DFT results

the Zn3S2Se (10-10) surface in P31m (5.8 Å thick) was studied in DFT-HSE06, where its mean distance to the closest neighbouring atom equals 2.312 Å, its vertical distance between the film's topmost and bottommost nuclei equals 4.280 Å and its shortest nearest-neighbor distance equals 2.261 Å.
A thin (11-20)-oriented layer of KCs2I3 (film thickness ~10 Å, {110}-oriented with respect to the parent cubic axes, Na in place of the outermost Cs) was studied in DFT-PBEsol, where its mean distance to the closest neighbouring atom equals 3.277 Å, its thickness d from the bottommost to the topmost atom equals 7.781 Å and its distance from a substituent to the closest unsubstituted atom of the slab equals 3.106 Å.
The (100) surface of WRh in Pmma (11.0 Å film) was studied in DFT-r2SCAN, where its mean distance to the closest neighbouring atom equals 2.650 Å, its vertical distance between the film's topmost and bottommost nuclei equals 8.848 Å and its shortest nearest-neighbor distance equals 2.618 Å.
the RhLaMgGe2 (100) surface in I-4m2 (8.3 Å thick) was studied in DFT-r2SCAN, where its mean distance to the closest neighbouring atom equals 2.624 Å, its vertical distance between the film's topmost and bottommost nuclei equals 6.510 Å and its shortest nearest-neighbor distance equals 2.461 Å.
Within DFT-PBEsol, the (010) face of gadolinium pyrosilicate (Gd2Si2O7) in P21/c (11.0 Å thick) is found to have a mean distance to the closest neighbouring atom of 1.740 Å, a vertical distance between the film's topmost and bottommost nuclei of 9.855 Å and a shortest nearest-neighbor distance of 1.615 Å.
Within DFT-r2SCAN, the In2Sc3Se6 (010) surface in C2/m (11.5 Å thick) is found to have a mean distance to the closest neighbouring atom of 2.682 Å, a vertical distance between the film's topmost and bottommost nuclei of 10.25 Å and a shortest nearest-neighbor distance of 2.531 Å.
Within DFT-r2SCAN, the (010) surface of TaNbNi in Fddd (4.2 Å film) is found to have a mean distance to the closest neighbouring atom of 2.512 Å, a vertical distance between the film's topmost and bottommost nuclei of 2.846 Å and a shortest nearest-neighbor distance of 2.425 Å.
the MnMoV2 (110) surface in Fm-3m (6.2 Å thick) was studied in DFT-PBEsol (remark: doubtful: the cells may be in different spin or electronic states, so their differences needn't come from the stated change), where its mean distance to the closest neighbouring atom equals 2.498 Å, its vertical distance between the film's topmost and bottommost nuclei equals 4.184 Å and its shortest nearest-neighbor distance equals 2.478 Å.
The (110) surface of DyHg in Pm-3m (7.8 Å film) was studied in DFT-PBEsol, where its mean distance to the closest neighbouring atom equals 3.159 Å, its vertical distance between the film's topmost and bottommost nuclei equals 5.242 Å and its shortest nearest-neighbor distance equals 3.122 Å.
the RuMg3 (100) surface in I4/mmm (4.1 Å thick) was studied in DFT-r2SCAN, where its mean distance to the closest neighbouring atom equals 2.677 Å, its vertical distance between the film's topmost and bottommost nuclei equals 4.126 Å and its shortest nearest-neighbor distance equals 2.579 Å.
Within DFT-r2SCAN, the Ta2ZrN (100) surface in P4/nmm (9.9 Å thick) is found to have a mean distance to the closest neighbouring atom of 2.282 Å, a vertical distance between the film's topmost and bottommost nuclei of 8.256 Å and a shortest nearest-neighbor distance of 1.956 Å.
the In2PdIrMg4 (11-20) surface in P-6m2 (4.6 Å thick) was studied in DFT-r2SCAN, where its mean distance to the closest neighbouring atom equals 2.701 Å, its vertical distance between the film's topmost and bottommost nuclei equals 3.224 Å and its shortest nearest-neighbor distance equals 2.651 Å.
the MoW2Nb2 (110) surface in Fmm2 (9.1 Å thick) was studied in DFT-r2SCAN, where its mean distance to the closest neighbouring atom equals 2.633 Å, its vertical distance between the film's topmost and bottommost nuclei equals 7.763 Å and its shortest nearest-neighbor distance equals 2.497 Å.
A two-dimensional (2D) nanosheet of SnNi2Te2 in P63/mmc (N = 2 layers) was studied in r2SCAN+D3(BJ), where its mean distance to the closest neighbouring atom equals 2.544 Å, its thickness d from the bottommost to the topmost atom equals 13.21 Å and its mean layer spacing equals 8.017 Å.
Within r2SCAN+D3(BJ), a sheet of TaMoS2Se2 in P2/m (2 layers) is found to have a mean distance to the closest neighbouring atom of 2.464 Å, a thickness d from the bottommost to the topmost atom of 9.412 Å and a mean layer spacing of 6.131 Å.
Within DFT-r2SCAN, the (100) surface of HfZrZn4 in Immm (8.5 Å film) is found to have a mean distance to the closest neighbouring atom of 2.633 Å, a vertical distance between the film's topmost and bottommost nuclei of 6.630 Å and a shortest nearest-neighbor distance of 2.429 Å.
Within DFT-r2SCAN, the (100) surface of ZrNi2Si2 in I4/mmm (11.2 Å film) is found to have a mean distance to the closest neighbouring atom of 2.347 Å, a vertical distance between the film's topmost and bottommost nuclei of 9.753 Å and a shortest nearest-neighbor distance of 2.209 Å.
Within DFT-PBEsol, the Mn2YSi (11-20) surface in R3m (11.5 Å thick) is found to have a mean distance to the closest neighbouring atom of 2.412 Å, a vertical distance between the film's topmost and bottommost nuclei of 9.939 Å and a shortest nearest-neighbor distance of 2.166 Å.
Within DFT-r2SCAN, the ordered InP0.6Sb0.4 (100) surface in C2 (9.7 Å thick) is found to have a mean distance to the closest neighbouring atom of 2.617 Å, a vertical distance between the film's topmost and bottommost nuclei of 9.402 Å and a shortest nearest-neighbor distance of 2.539 Å.
Within DFT-PBEsol, a (010) film of FeCo2B (about 10 Å thick, with Mn for the outermost Co) is found to have a mean distance to the closest neighbouring atom of 2.029 Å, a thickness d from the bottommost to the topmost atom of 9.154 Å and a distance from a substituent to the closest unsubstituted atom of the slab of 2.087 Å.
Within DFT-PBEsol, the In4Ag (110) surface in I4/m (9.8 Å thick) is found to have a mean distance to the closest neighbouring atom of 2.904 Å, a vertical distance between the film's topmost and bottommost nuclei of 7.987 Å and a shortest nearest-neighbor distance of 2.839 Å.
Within DFT-r2SCAN, the (10-11) surface of RuCo6 in R-3 (8.3 Å film) is found to have a mean distance to the closest neighbouring atom of 2.396 Å, a vertical distance between the film's topmost and bottommost nuclei of 7.403 Å and a shortest nearest-neighbor distance of 2.316 Å.
Within DFT-r2SCAN, the Al4AgNi3 (110) surface in P4/mmm (6.1 Å thick) is found to have a mean distance to the closest neighbouring atom of 2.477 Å, a vertical distance between the film's topmost and bottommost nuclei of 4.249 Å and a shortest nearest-neighbor distance of 2.361 Å.
the AgNiF2 (11-20) surface in R-3m (5.8 Å thick) was studied in DFT-r2SCAN, where its mean distance to the closest neighbouring atom equals 2.115 Å, its vertical distance between the film's topmost and bottommost nuclei equals 4.575 Å and its shortest nearest-neighbor distance equals 1.869 Å.